{"formula": "titanium dichloride", "sg": "R3m, rhombohedral", "xc": "r2SCAN+D3(BJ)", "remark": "without LO-TO splitting", "highest Γ-point phonon frequency [cm-1]": 401}
{"formula": "C₆Br₄O₆Ru₂", "sg": "C2/m, monoclinic", "case": "pressure: 2 GPa", "xc": "HSE06+D3(BJ)", "remark": "without LO-TO splitting", "highest Γ-point phonon frequency [cm-1]": 2249}
{"formula": "intermetallic MgSc₂Zr", "sg": "P4/mmm, tetragonal", "xc": "PET-MAD-S 1.6 (machine-learned potential)", "remark": "without LO-TO splitting", "highest Γ-point phonon frequency [cm-1]": 220}
{"formula": "InGaAl2P4", "sg": "P-42m", "case": "+0.8% uniaxial strain along [001]", "xc": "GFN1-xTB (tight binding)", "remark": "without LO-TO splitting", "highest Γ-point phonon frequency [cm-1]": 369}